Calculated properties

Within LDA, CdHgGeSiP<sub>4</sub> (space group I-4) is found to have a C<sub>13</sub> of 68.48 GPa, a C<sub>33</sub> of 115.5 GPa, a C<sub>44</sub> of 55.80 GPa, a highest Γ-point phonon frequency of the simulation cell of 471.9 cm-1, a Poisson's ratio from the Hill-averaged bulk and shear moduli of 0.290 and a polycrystalline longitudinal elastic wave velocity v<sub>l</sub> of 5.204 km/s.
Within r2SCAN, the (10-10) surface of Y4AuCu2Zn (space group R-3m) (4.3 Å film) is found to have a surface energy of 1.23 J m-2.